At the DFT (PBEsol) level, Se-site P ($\mathrm{P_{Se}}$) in a sheet of NbSSe (1 out of 12) (remark: doubtful: the average over energy may be far from the value at the Fermi level itself, and can even change the other way) shows a DOS within ~0.4 eV of E$_F$ of 0.666 states/eV per atom.
According to hybrid DFT (HSE06), a sheet of Sn2GeSe6 [C2/m] (2 layers) (remark: doubtful: the step to a band edge, which was taken from another method's bands, may not hold here) has a computed energy band gap of 0.93 eV.